{"formula": "wurtzite AlN", "sg": "No. 186", "case": "Ge on the N site (Ge_N), charge 0, spin 1/2, about C1 symmetry, nucleus: Al with 4 N at 1.87 to 1.90 Å, 4.83 Å from the atom with the most spin", "xc": "DD-PBE0 on HSE06 geometries", "remark": "rough, as it's sensitive to the k-mesh; the isotropic part lacks core polarization", "²⁷Al isotropic hyperfine coupling constant [MHz]": 5.62, "axial hyperfine coupling constant b of ²⁷Al with A∥ = a + 2b [MHz]": 1.73}
{"formula": "theta-Al2O3", "case": "aluminum–oxygen divacancy (V_Al–V_O), charge -2, spin 1/2, on the Al site with 4 O at a mean 1.77 Å and the O site with 3 Al at a mean 1.83 Å, about Cs symmetry, nucleus: Al with 5 O at 1.85 to 1.99 Å, with the most spin, mean of 2 alike", "xc": "r²SCAN on HSE06 geometries", "remark": "the isotropic part lacks core polarization", "²⁷Al isotropic hyperfine coupling constant [MHz]": 322, "axial hyperfine coupling constant b of ²⁷Al with A∥ = a + 2b [MHz]": 18.9}
{"formula": "4H-SiC", "case": "Al–vacancy complex (Al_Si–V_C), 4H polytype, charge -2, spin 1/2, on the hexagonal site of Si and the quasi-cubic site of C, about Cs symmetry, nucleus: Al with 3 C at 2.05 to 2.11 Å and 1 Si at 2.64 Å, part of the defect, 2.74 Å from the atom with the most spin", "xc": "DD-PBE0 on HSE06 geometries", "remark": "the isotropic part lacks core polarization", "²⁷Al isotropic hyperfine coupling constant [MHz]": -16.8, "axial hyperfine coupling constant b of ²⁷Al with A∥ = a + 2b [MHz]": 4.45}